r2SCAN+rVV10 gives a Cl atom (bonded to Hf, and to Al of the surface; one of 3 alike) of intact adsorbed HfCl4 on pristine (1-102) facet of α-phase Al2O3 (θ = 0.82 nm⁻²) a bond length Cl-Hf of 2.46 Å, a bond length Cl-Al (to the surface) of 2.35 Å and a height above the adsorbate-free surface's top heavy atom of 2.0 Å.